Compound; Symmetry; System; Method; Result
Br5FrK4; Immm; under uniaxial strain of +3.6% in the [010] direction; DFT (PBEsol); "energy relative to the unstrained cell 4.036 meV/atom; uniaxial stress, positive in tension 0.867 GPa"
Cl6CsLiTe; P312; -; DFT (PBEsol); mean electron mass 1.71 m_e